Simulation summary

[r2SCAN] Zn2AuMg in I4/mmm, (100)-oriented surface, 10.1 Å thick film: calculated band gap = 0.00 eV
[r2SCAN] Sc2Ba2O5 in Pbam, Pb dopant on a Ba site, substitution level 1/8: lattice constant a = 5.965 Å, lattice constant b = 11.76 Å, lattice constant c = 3.997 Å, mean distance from the doped site to its 8 nearest neighbours = 2.840 Å, change in volume per atom = -0.453 %
[AM05] CrPdO4 in Cmmm, (100)-oriented surface, 9.4 Å thick film: work function = 6.65 eV
[WC] Zr5S8 in C2/m, neutral vacant Zr site (site 3 of 3), 26-atom simulation cell: density of states within about 0.4 eV of the Fermi level = 0.342 states/eV per atom
[vdW-DF2] PtFeHf4 in P4/mcc, neutral vacant Pt site, 24-atom simulation cell: density of states within about 0.4 eV of the Fermi level = 1.150 states/eV per atom
[PBEsol+SOC] Ir2USi2 in P4/nmm, (100)-oriented surface, 4.1 Å thick film (remark: not the ground state): surface energy = 1.98 J/m²
[HSE06] Cu3Si in Pmmn, neutral Cu-on-Si antisite, 32-atom cell: density of states within about 0.4 eV of the Fermi level = 0.223 states/eV per atom
[PET-OMat-S (machine-learned potential)] TaSiP in P4/nmm: bulk modulus = 175 GPa
[r2SCAN] CuAg4 in P4/mmm, Mg dopant on an Ag site (site 5 of 5), 6.25% Mg doping: lattice constant a = 2.877 Å, lattice constant c = 19.50 Å, mean distance from the doped site to its 12 nearest neighbours = 2.833 Å, change in volume per atom = 0.074 %
[HSE06] In2NiCo5 in I4/mmm: calculated band gap = 0.00 eV
[HSEsol] CsAgBr2, (100) film, about 10 Å thick, with Cu for the outermost Ag: electron affinity = 2.50 eV
[PBEsol] La2PtGe3 in Pmm2, Ca substituting for La (next to 8 Ge and 4 Pt), 1 in 8: density of states within about 0.4 eV of the Fermi level = 0.461 states/eV per atom
[r2SCAN] GaNi2Ca in P6_3/mmc, (11-20)-oriented surface, 10.2 Å thick film: calculated band gap = 0.00 eV
[HISS] Ni2B2ClF9 in P1, middle one of the dopant pairs (remark: not the ground state; doubtful: it includes the strain energy of another functional's geometry): interaction energy of the pair (negative for attraction) = -0.196 eV
[HSE12s] Rh5Y4Ca in P4/mmm, (110)-oriented surface, 4.8 Å thick film: work function = 3.22 eV
[r2SCAN] Mo2CSi in P-6m2: lattice constant a = 2.979 Å, lattice constant c = 6.496 Å
[PBEsol] Zn2MgSe3 in I-4m2, (100)-oriented surface, 10.1 Å thick film: electron affinity = 3.83 eV
[PBEsol] Ni3Pt2Co2 in C2/m, (100)-oriented surface, 8.0 Å thick film: surface energy = 2.74 J/m²
[mBEEF] MnY2Se4 in I4_1/amd, In dopant on a Mn site, substitution level 1/4 (remark: doubtful: the moment doesn't fit the electron count, so bands are partly filled on this k-mesh): net spin moment of the cell = 14.89 μB, largest spin moment on one atom = 4.479 μB
[optB88-vdW] nickel(II) molybdate in Cmcm, (110)-oriented surface, 9.4 Å thick film (remark: doubtful): electron affinity = 5.01 eV
[HSE06+D3(BJ)] W2Ta2S7Se in Cm, two-dimensional crystal, number of layers: 1 (remark: doubtful): electron affinity = 5.64 eV
[LDA] Al2PAs in I-42d, (110) surface, 9.8 Å film (remark: doubtful: it includes the strain energy of another functional's geometry): surface energy = 0.99 J/m²
[r2SCAN] Fe5V4Nb in P4/mmm (remark: doubtful): volume = 13.1 Å³ per atom
[HSE06] W6V5Ta in Immm, (001)-oriented surface, 13.0 Å thick film: calculated band gap = 0.00 eV